Calculations on CaHoCuS3 (Cmcm) with r²SCAN yield an electron density of states mass of 0.85 m_e, an effective density of conduction states at 300 K of 2e+19 per cm³, a distance to the next conduction band of 0.39 eV, a hole mass of 1.2 m_e, a hole density of states mass of 1.7 m_e and an effective density of valence states at 300 K of 5.5e+19 per cm³.
With r²SCAN, we obtain for N-Nb2O5 (C2/m) an electron density of states mass of 0.82 m_e, an effective density of conduction states at 300 K of 1.9e+19 per cm³, a distance to the next conduction band of 0.11 eV, a hole mass of 11 m_e, a hole density of states mass of 9.7 m_e and an effective density of valence states at 300 K of 7.5e+20 per cm³.
With r²SCAN, we obtain for Ti2O(PO4)2 (C2/m) an electron density of states mass of 8.4 m_e, an effective density of conduction states at 300 K of 6.1e+20 per cm³, a distance to the next conduction band of 0.00 eV, a hole mass of 3.1 m_e, a hole density of states mass of 5.9 m_e and an effective density of valence states at 300 K of 3.6e+20 per cm³.
Calculations on Ba3Se4I2 (C2/c) with r2SCAN+rVV10 yield an electron density of states mass of 3.5 m_e, an effective density of conduction states at 300 K of 1.6e+20 per cm³, a distance to the next conduction band of 0.12 eV, a hole mass of 1.2 m_e, a hole density of states mass of 1.5 m_e and an effective density of valence states at 300 K of 4.5e+19 per cm³.
Calculations on C16H11N3 (P-1) with r2SCAN+rVV10 yield an electron density of states mass of 6.9 m_e, an effective density of conduction states at 300 K of 4.6e+20 per cm³, a distance to the next conduction band of 0.18 eV, a hole mass of 4.4 m_e, a hole density of states mass of 5.1 m_e and an effective density of valence states at 300 K of 2.9e+20 per cm³.
With r²SCAN, we obtain for Y2Ge2O7 (P-1) an electron density of states mass of 0.48 m_e, an effective density of conduction states at 300 K of 8.3e+18 per cm³, a distance to the next conduction band of 1.11 eV, a hole mass of 15 m_e, a hole density of states mass of 11 m_e and an effective density of valence states at 300 K of 8.7e+20 per cm³.
Calculations on Sr5Cr3O12Cl (P6_3) with r2SCAN+U yield an electron density of states mass of 4.1 m_e, an effective density of conduction states at 300 K of 2.1e+20 per cm³, a distance to the next conduction band of its spin of 0.00 eV, a distance to the conduction bottom of the other spin of 0.89 eV, a hole mass of 44 m_e and a hole density of states mass of 13 m_e.
Calculations on CsTlPbF4 (I4mm) with r²SCAN yield an electron density of states mass of 3.4 m_e, an effective density of conduction states at 300 K of 1.5e+20 per cm³, a distance to the next conduction band of 0.19 eV, a hole mass of 0.70 m_e, a hole density of states mass of 1.9 m_e and an effective density of valence states at 300 K of 6.7e+19 per cm³.
With r2SCAN+rVV10, we obtain for RbNa2ScCl6 (C2) an electron density of states mass of 15 m_e, an effective density of conduction states at 300 K of 1.4e+21 per cm³, a distance to the next conduction band of 0.00 eV, a hole mass of 8.5 m_e, a hole density of states mass of 14 m_e and an effective density of valence states at 300 K of 1.3e+21 per cm³.
Calculations on GdI3 (C2/m) with r2SCAN+rVV10 yield an electron density of states mass of 42 m_e, an effective density of conduction states at 300 K of 6.9e+21 per cm³, a distance to the next conduction band of its spin of 0.01 eV, a hole mass of 1.4 m_e, a hole mass within layers of 2.7 m_e and a hole density of states mass of 2.6 m_e.
Calculations on PrNdS2F2 (P4mm) with r²SCAN yield an electron density of states mass of 0.45 m_e, an effective density of conduction states at 300 K of 7.5e+18 per cm³, a distance to the next conduction band of 1.64 eV, a hole mass of 0.68 m_e, a hole density of states mass of 2.0 m_e and an effective density of valence states at 300 K of 7.1e+19 per cm³.
Calculations on CsAg2Br2F (P2_1/m) with r2SCAN+rVV10 yield an electron density of states mass of 0.34 m_e, an effective density of conduction states at 300 K of 5e+18 per cm³, a distance to the next conduction band of 2.58 eV, a hole mass of 1.7 m_e, a hole density of states mass of 2.5 m_e and an effective density of valence states at 300 K of 9.9e+19 per cm³.
With r2SCAN+rVV10, we obtain for BPBr6 (Pnma) an electron density of states mass of 2.4 m_e, an effective density of conduction states at 300 K of 9.3e+19 per cm³, a distance to the next conduction band of 0.00 eV, a hole mass of 7.3 m_e, a hole density of states mass of 11 m_e and an effective density of valence states at 300 K of 9.4e+20 per cm³.
With r2SCAN+rVV10, we obtain for C7H7NO4S (P2_1/c) an electron density of states mass of 6.6 m_e, an effective density of conduction states at 300 K of 4.2e+20 per cm³, a distance to the next conduction band of 0.00 eV, a hole mass of 24 m_e, a hole density of states mass of 11 m_e and an effective density of valence states at 300 K of 8.7e+20 per cm³.
With r2SCAN+rVV10, we obtain for Rb3Hg2Cl7 (I4/mmm) an electron density of states mass of 0.50 m_e, an effective density of conduction states at 300 K of 8.8e+18 per cm³, a distance to the next conduction band of 1.50 eV, a hole mass of 0.95 m_e, a hole density of states mass of 3.1 m_e and an effective density of valence states at 300 K of 1.4e+20 per cm³.
With r2SCAN+rVV10, we obtain for BaSrMnTe3 (Pnma) an electron density of states mass of 0.60 m_e, an effective density of conduction states at 300 K of 1.2e+19 per cm³, a distance to the next conduction band of its spin of 0.07 eV, a hole mass of 2.3 m_e, a hole density of states mass of 2.1 m_e and an effective density of valence states at 300 K of 7.5e+19 per cm³.
With r²SCAN, we obtain for NaLi2Bi3S6 (C2/m) an electron density of states mass of 0.55 m_e, an effective density of conduction states at 300 K of 1e+19 per cm³, a distance to the next conduction band of 0.49 eV, a hole mass of 1.4 m_e, a hole density of states mass of 3.1 m_e and an effective density of valence states at 300 K of 1.3e+20 per cm³.
With r²SCAN, we obtain for KIn3O2F6 (P-3m1) an electron density of states mass of 0.58 m_e, an effective density of conduction states at 300 K of 1.1e+19 per cm³, a distance to the next conduction band of 3.66 eV, a hole mass of 7.2 m_e, a hole density of states mass of 9.8 m_e and an effective density of valence states at 300 K of 7.7e+20 per cm³.
With r²SCAN, we obtain for WO3 (Cmcm) an electron density of states mass of 0.92 m_e, an effective density of conduction states at 300 K of 2.2e+19 per cm³, a distance to the next conduction band of 0.10 eV, a hole mass of 1.7 m_e, a hole density of states mass of 6.8 m_e and an effective density of valence states at 300 K of 4.5e+20 per cm³.
With r2SCAN+rVV10, we obtain for C12H12Cl4N2O2Pu (P-1) an electron density of states mass of 18 m_e, an effective density of conduction states at 300 K of 1.8e+21 per cm³, a distance to the next conduction band of its spin of 0.18 eV, a distance to the conduction bottom of the other spin of 0.30 eV, a hole mass of 24 m_e and a hole density of states mass of 10 m_e.
Calculations on K2Mn(SeO3)2 (R-3m) with r2SCAN+U yield an electron density of states mass of 8.7 m_e, an effective density of conduction states at 300 K of 6.5e+20 per cm³, a distance to the next conduction band of its spin of 0.03 eV, a hole mass of 2.3 m_e, a hole density of states mass of 4.9 m_e and an effective density of valence states at 300 K of 2.8e+20 per cm³.
With r2SCAN+rVV10, we obtain for Cs3PdBr5 (P4/mbm) an electron density of states mass of 13 m_e, an effective density of conduction states at 300 K of 1.2e+21 per cm³, a distance to the next conduction band of 0.00 eV, a hole mass of 4.6 m_e, a hole density of states mass of 11 m_e and an effective density of valence states at 300 K of 8.7e+20 per cm³.
Calculations on RbH3Te (Pnnm) with r²SCAN yield an electron density of states mass of 1.9 m_e, an effective density of conduction states at 300 K of 6.8e+19 per cm³, a distance to the next conduction band of 0.00 eV, a hole mass of 1.2 m_e, a hole density of states mass of 1.5 m_e and an effective density of valence states at 300 K of 4.4e+19 per cm³.
Calculations on K6CoS4 (P6_3mc) with r2SCAN+rVV10 yield an electron density of states mass of 1.5 m_e, an effective density of conduction states at 300 K of 4.7e+19 per cm³, a distance to the next conduction band of its spin of 0.26 eV, a hole mass of 22 m_e, a hole density of states mass of 16 m_e and an effective density of valence states at 300 K of 1.5e+21 per cm³.
With r²SCAN, we obtain for Pr2MgPtO6 (P21/c) an electron density of states mass of 3.2 m_e, an effective density of conduction states at 300 K of 1.4e+20 per cm³, a distance to the next conduction band of 0.00 eV, a hole mass of 2.2 m_e, a hole density of states mass of 3.6 m_e and an effective density of valence states at 300 K of 1.7e+20 per cm³.
Calculations on La2H2ICl3 (P3m1) with r2SCAN+rVV10 yield an electron density of states mass of 6.5 m_e, an effective density of conduction states at 300 K of 4.2e+20 per cm³, a distance to the next conduction band of 0.09 eV, a hole mass of 3.0 m_e, a hole density of states mass of 6.7 m_e and an effective density of valence states at 300 K of 4.4e+20 per cm³.
With r2SCAN+rVV10, we obtain for C11H15N5S (P-1) an electron density of states mass of 5.5 m_e, an effective density of conduction states at 300 K of 3.2e+20 per cm³, a distance to the next conduction band of 0.00 eV, a hole mass of 5.3 m_e, a hole density of states mass of 4.4 m_e and an effective density of valence states at 300 K of 2.3e+20 per cm³.
Calculations on CsGaAsH (P3m1) with r2SCAN+rVV10 yield an electron density of states mass of 0.15 m_e, an effective density of conduction states at 300 K of 1.5e+18 per cm³, a distance to the next conduction band of 1.64 eV, a hole mass of 0.62 m_e, a hole density of states mass of 2.3 m_e and an effective density of valence states at 300 K of 8.7e+19 per cm³.
Calculations on LiCoP2O7 (P21) with r2SCAN+U yield an electron density of states mass of 10 m_e, an effective density of conduction states at 300 K of 8.3e+20 per cm³, a distance to the next conduction band of its spin of 0.20 eV, a hole mass of 7.6 m_e, a hole density of states mass of 12 m_e and an effective density of valence states at 300 K of 1e+21 per cm³.
With r2SCAN+U+rVV10, we obtain for Al2TiBr8 (Pnnm) an electron density of states mass of 9.8 m_e, an effective density of conduction states at 300 K of 7.7e+20 per cm³, a distance to the next conduction band of its spin of 0.00 eV, a hole density of states mass of 13 m_e, an effective density of valence states at 300 K of 1.2e+21 per cm³ and a distance to the next valence band of its spin of 0.00 eV.
With r2SCAN+rVV10, we obtain for Rb2KAlCl6 (Fm-3m) an electron density of states mass of 0.41 m_e, an effective density of conduction states at 300 K of 6.5e+18 per cm³, a distance to the next conduction band of 0.59 eV, a hole mass of 2.8 m_e, a hole density of states mass of 9.8 m_e and an effective density of valence states at 300 K of 7.8e+20 per cm³.
With r2SCAN+rVV10, we obtain for Rb2KLuI6 (Fm-3m) an electron density of states mass of 4.8 m_e, an effective density of conduction states at 300 K of 2.7e+20 per cm³, a distance to the next conduction band of 0.00 eV, a hole mass of 1.5 m_e, a hole density of states mass of 6.1 m_e and an effective density of valence states at 300 K of 3.8e+20 per cm³.